compound  symmetry  case  method  remark  result
PrBi2O4I  P4/mmm  conduction electrons  HSE06  -  600 K Seebeck coefficient when doped to 1e+18 carriers per cubic centimeter -413 uV/K; 600 K Seebeck coefficient when doped to 1e+19 carriers per cubic centimeter -222 uV/K; 600 K Seebeck coefficient when doped to 1e+20 carriers per cubic centimeter -78 uV/K
MgZn2O3  Cc  conduction electrons  HSE06 + SOC  -  600 K Seebeck coefficient when doped to 1e+18 carriers per cubic centimeter -429 uV/K; 600 K Seebeck coefficient when doped to 1e+19 carriers per cubic centimeter -236 uV/K; 600 K Seebeck coefficient when doped to 1e+20 carriers per cubic centimeter -83 uV/K
LiNb3O8  Cmcm  holes  r2SCAN + SOC  The holes are so heavy that they may hop rather than move in bands, which the calculation assumes  600 K Seebeck coefficient when doped to 1e+18 carriers per cubic centimeter 792 uV/K; 600 K Seebeck coefficient when doped to 1e+19 carriers per cubic centimeter 594 uV/K; 600 K Seebeck coefficient when doped to 1e+20 carriers per cubic centimeter 395 uV/K; 600 K Seebeck coefficient when doped to 1e+21 carriers per cubic centimeter 196 uV/K
Bi2MoO6  Cmce  conduction electrons  HSE06 + SOC  -  600 K Seebeck coefficient when doped to 1e+18 carriers per cubic centimeter -523 uV/K; 600 K Seebeck coefficient when doped to 1e+19 carriers per cubic centimeter -324 uV/K; 600 K Seebeck coefficient when doped to 1e+20 carriers per cubic centimeter -130 uV/K
tungsten sulfoselenide  P-6m2  conduction electrons  HSE06 + SOC  -  600 K Seebeck coefficient when doped to 1e+18 carriers per cubic centimeter -558 uV/K; 600 K Seebeck coefficient when doped to 1e+19 carriers per cubic centimeter -360 uV/K; 600 K Seebeck coefficient when doped to 1e+20 carriers per cubic centimeter -166 uV/K; 600 K Seebeck coefficient when doped to 1e+21 carriers per cubic centimeter -65 uV/K
CdZn2O3  Cc  conduction electrons  HSE06 + SOC  -  600 K Seebeck coefficient when doped to 1e+18 carriers per cubic centimeter -387 uV/K; 600 K Seebeck coefficient when doped to 1e+19 carriers per cubic centimeter -199 uV/K; 600 K Seebeck coefficient when doped to 1e+20 carriers per cubic centimeter -65 uV/K
orthorhombic bismuth metasilicate  Cmc21  holes  r2SCAN + SOC  -  600 K Seebeck coefficient when doped to 1e+18 carriers per cubic centimeter 691 uV/K; 600 K Seebeck coefficient when doped to 1e+19 carriers per cubic centimeter 493 uV/K; 600 K Seebeck coefficient when doped to 1e+20 carriers per cubic centimeter 299 uV/K; 600 K Seebeck coefficient when doped to 1e+21 carriers per cubic centimeter 132 uV/K
defect chalcopyrite zinc gallium selenide  -  holes  HSE06 + SOC  -  600 K Seebeck coefficient when doped to 1e+18 carriers per cubic centimeter 632 uV/K; 600 K Seebeck coefficient when doped to 1e+19 carriers per cubic centimeter 435 uV/K; 600 K Seebeck coefficient when doped to 1e+20 carriers per cubic centimeter 246 uV/K; 600 K Seebeck coefficient when doped to 1e+21 carriers per cubic centimeter 102 uV/K